Q: What does DFT-r2SCAN give for the Ag$_{2}$MgGeS$_{4}$ (0 3 2) surface (space group Pc, no. 7) (remark: perhaps lowered by a distortion)?
A: The surface energy per unit area is 0.4 J/m².

Q: What does DFT-r2SCAN give for MoGeSi (space group P4/nmm, no. 129)?
A: The mass per unit volume is 7.66 g cm⁻³, the energy above the convex hull of competing phases is 41 meV/atom, the E$_{coh}$ is 5.00 eV atom⁻¹ and the N(E$_{F}$) is 0.08 per eV per atom.

Q: What does DFT-r2SCAN give for MnPt$_{2}$Se$_{6}$ (space group C2/m, no. 12)?
A: The heat of formation is -0.4 eV atom⁻¹.

Q: What does DFT-r2SCAN give for WGe$_{2}$ (space group P6$_{2}$22, no. 180)?
A: The root-mean-square Fermi speed ⟨v_F²⟩^(1/2) is 2.69 10⁵ m/s, the a-axis plasma frequency is 1.72 eV, the plasma energy along the b direction is 1.72 eV and the unscreened plasma frequency along c is 1.31 eV.